Simulation summary

Compound & Space group & System & Theory & Remark & Result \\
\hline
SnB4O7 & Pmn21 & Si on B's site, site 4b at 0.12 0.67 0.45 & r²SCAN with HSE06 band edges & - & unpaired electrons (charge +1) 0.00; unpaired electrons (charge 0) 1; unpaired electrons (charge -1) 0.00 \\
Si2ON2 & Cmc21 & Sn on Si's site & r²SCAN with HSE06 band edges & - & unpaired electrons (charge +1) 1; unpaired electrons (charge 0) 0.00; unpaired electrons (charge -2) 0.00 \\
NbSbO4 & Pna2_1, orthorhombic & W(Nb) & r²SCAN with HSE06 band edges & further charges may be stable & unpaired electrons (charge +1) 0.00; unpaired electrons (charge 0) 1; unpaired electrons (charge -1) 2 \\
Sc2(SeO3)3 (scandium selenite) & P6_3/m, hexagonal & F(O), site 12i at 0.17 0.75 0.58 & r²SCAN with HSE06 band edges & - & unpaired electrons (charge +1) 0.00; unpaired electrons (charge 0) 1; unpaired electrons (charge -1) 0.00 \\